- α-Al2O3 in R-3c, Zn substituting for Al (Zn_Al), charge 0, spin 1/2, about C1 symmetry, nucleus: Al with 6 O at 1.85 to 1.96 Å, 1.89 Å from the atom with the most spin: PBEsol on HSE06 geometries (remark: not a gapped ground state in this method) Voronoi spin population of the atom -0.001 electrons
- dissociation of adsorbed Ru(CH3CH) into Ru* and CH3CH* on Ru(10-15): optB88-vdW//rev-vdW-DF2 (remark: this method puts whole depositions too far uphill) ΔE_rxn (species adsorbed separately) 0.05 eV